Simulation summary

In-Ga-O in the amorphous phase (In:Ga at. ratio 1:1), Ga atom (bonded to 4 O; 3.88 Å from the defect) at interstitial H (charge -1; as a hydroxyl; nearest metals Ga at 2.3 Å, Ga at 2.5 Å, In at 2.6 Å, Ga at 2.6 Å and In at 2.9 Å); HSE06 on r²SCAN geometries (remark: such values missed their lab check; a learned potential made the glass; metals trap two of the electrons, and in HSE06 such forms are almost never as stable as charge +1; includes a lasting rearrangement of the glass; the sign means little, as η is near 1); ⁷¹Ga NMR quadrupolar coupling parameter C_Q: -13.4 MHz